Calculated properties

Task: estimate the HSE result for fluorine replacing oxygen adjacent to aluminum replacing lanthanum (FO–AlLa) in hexagonal La₂O₃ (charge 0, spin 1/2, on the O site with 6 La at a mean 2.73 Å, about C1 symmetry, nucleus: La with 6 O at 2.34 to 2.94 Å and 1 F at 2.72 Å, with the most spin) (remark: the cell is far too small for this state; the isotropic part lacks core polarization).
Answer: isotropic hyperfine constant a_iso of ¹³⁹La 52.3 MHz and anisotropic ¹³⁹La hyperfine coupling constant b (A∥ = a + 2b) 9.54 MHz

Task: estimate the DD-PBE0 on HSE06 geometries result for niobium replacing hafnium adjacent to lanthanum replacing hafnium (NbHf–LaHf) in monoclinic HfO₂ (charge +2, spin 1, about C1 symmetry, nucleus: La with 7 O at 2.31 to 2.43 Å, part of the defect, 4.3 Å from the atom with the most spin) (remark: the isotropic part lacks core polarization).
Answer: isotropic hyperfine constant a_iso of ¹³⁹La 66.8 MHz and anisotropic ¹³⁹La hyperfine coupling constant b (A∥ = a + 2b) 17.7 MHz